DFT results

According to ωB97X-D3(BJ), the gas-phase insertion reaction of SiCl2 with SiH2I2 giving SiH2ISiCl2I has an entropy of activation at 298 K and 1 bar (singlet pathway, from separated reactants) of -171.1 J/(mol K) and a ΔZPE‡ (singlet, relative to separated reactants) of 2.9 kJ mol⁻¹.

According to ωB97X-D3(BJ), the gas-phase reaction MoO2Cl2 + H2O2 → MoO2(OOH)Cl + HCl has an entropy of activation at 298 K and 1 bar (singlet pathway, from separated reactants) of -170.9 J/(mol K) and a ΔZPE‡ (singlet, relative to separated reactants) of -6.8 kJ mol⁻¹.

According to ωB97X-D3(BJ), the gas-phase addition of CH3OH to MoO2Br2 to form MoO(CH3O)(OH)Br2 has an entropy of activation at 298 K and 1 bar (singlet pathway, from separated reactants) of -166.2 J/(mol K) and a ΔZPE‡ (singlet, relative to separated reactants) of -5.9 kJ mol⁻¹.

According to ωB97X-D3(BJ), the gas-phase abstraction reaction of H atoms with SiHCl3 to give SiHCl2 and HCl has an activation entropy at 298 K and 1 bar relative to the separated reactants on the doublet surface of -87.6 J/(mol K) and a zero-point energy correction to the activation enthalpy from separated reactants (doublet pathway) of 13.4 kJ mol⁻¹.

According to ωB97X-D3(BJ), the gas-phase reaction MoOCl4 + Si(OCH3)(OSiH3)3 → MoO(OSi(OSiH3)3)Cl3 + CH3Cl (second reactant: a molecular model of a methoxy group; surface modeled: silica) has an entropy of activation at 298 K and 1 bar (singlet pathway, from separated reactants) of -216.0 J/(mol K) and a ΔZPE‡ (singlet, relative to separated reactants) of -2.4 kJ mol⁻¹.

According to ωB97X-D3(BJ), the gas-phase protolysis TiBr4 + (CH3)2NNH2 → Ti(CH3N(CH3)NH)Br3 + HBr has an entropy of activation at 298 K and 1 bar (singlet pathway, from separated reactants) of -182.7 J/(mol K) and a ΔZPE‡ (singlet, relative to separated reactants) of -3.1 kJ mol⁻¹.

According to ωB97X-D3(BJ), the reaction TiCl4(g) + SiH4(g) → Ti(SiH3)Cl3(g) + HCl(g) has an entropy of activation at 298 K and 1 bar (singlet pathway, from separated reactants) of -126.9 J/(mol K) and a ΔZPE‡ (singlet, relative to separated reactants) of -2.3 kJ mol⁻¹.

At the ωB97X-D3(BJ) level, the oxidative addition Ru(CO)4(g) + CH4(g) → RuH(CH3)(CO)4(g) shows an entropy of activation at 298 K and 1 bar (singlet pathway, from separated reactants) of -135.7 J/(mol K) and a ΔZPE‡ (singlet, relative to separated reactants) of -1.6 kJ mol⁻¹.

At the ωB97X-D3(BJ) level, the gas-phase reaction Al(CH3)3 + Si(OH)2(OSiH3)2 → Al(OSi(OH)(OSiH3)2)(CH3)2 + CH4 (second reactant: a molecular model of a geminal silanol; surface modeled: silica) shows an entropy of activation at 298 K and 1 bar (singlet pathway, from separated reactants) of -185.4 J/(mol K) and a ΔZPE‡ (singlet, relative to separated reactants) of -2.0 kJ mol⁻¹.

According to ωB97X-D3(BJ), the gas-phase oxidative addition Ir(EtCp) + CH3OH → IrH(CH3O)(EtCp) has an entropy of activation at 298 K and 1 bar relative to the separated reactants on the triplet path of -170.6 J/(mol K) and a ZPE(TS) − ZPE(separated reactants) for the triplet channel of -6.9 kJ mol⁻¹.

At the ωB97X-D3(BJ) level, the gas-phase reaction B(CH3)3 + HCl → BCl(CH3)2 + CH4 shows an entropy of activation at 298 K and 1 bar (singlet pathway, from separated reactants) of -156.0 J/(mol K) and a ΔZPE‡ (singlet, relative to separated reactants) of 7.3 kJ mol⁻¹.

At the ωB97X-D3(BJ) level, the gas-phase protolysis Ni(CH2CHCH2)Cp + CH3OH → Ni(CH3O)Cp + CH3CHCH2 (remark: spin-contaminated) shows an entropy of activation at 298 K and 1 bar (singlet pathway, from separated reactants) of -157.9 J/(mol K) and a ΔZPE‡ (singlet, relative to separated reactants) of -9.9 kJ mol⁻¹.